First-principles data

According to optPBE-vdW, AgAuGaPd [I$\bar{4}$m2, No. 119] has a volume of 17 Å³ per atom.
According to DFT (LDA), Zn2PtO4 [Cmmm] (remark: doubtful) has a mean electronic relative permittivity of 5.454 and a long-wavelength refractive index (mean over directions) of 2.335.
At the vdW-DF3-opt2 level, GaInS$_3$ [P6$_3$/mmc, No. 194] shows a shear modulus (Hill average) of 25.41 GPa, a Young's modulus (Hill average) of 68.50 GPa, an elastic constant C11 of 104.8 GPa, an elastic constant C12 of 77.75 GPa, an elastic constant C13 of 43.45 GPa and an elastic constant C33 of 136.0 GPa.
According to GFN1-xTB (tight binding), Al$_2$As$_2$GaP [I$\bar{4}$m2, No. 119] has a bulk modulus of 65 GPa.